the reactant-side complex (gas-phase protolysis, TiCl₄ + HCOOH → Ti(HCOO)Cl₃ + HCl) (multiplicity: singlet) was studied in ωB97X-D3(BJ), where its H-Cl distance (bond that the reaction forms) equals 2.11 Å and its H-Cl Mayer bond order (bond that the reaction forms) equals 0.14.
Within harmonic transition-state theory on rev-vdW-DF2, SiCH₃* dissociation to CH₃* + Si* at the (110) surface of tungsten (remark: this method missed its lab check on barriers) is found to have a log10 of the forward rate constant in s⁻¹ (200 °C) of 0.1, a log10 of the forward rate constant in s⁻¹ (300 °C) of 2.2, a log10 of the forward rate constant in s⁻¹ (400 °C) of 3.6 and a log10 of the backward rate constant in s⁻¹ (300 °C, per site at unit coverages) of 2.8.